PCl3 adsorbed on amorphous SiO2 with 4.1 OH/nm² (supercell area of 1.45 nm²) was studied in optB88-vdW//r2SCAN+rVV10 (remark: not checked against measurements; one patch of a glass that a learned potential made; the slab has a lower form), where its molecular adsorption energy (negative if bound) equals -0.82 eV.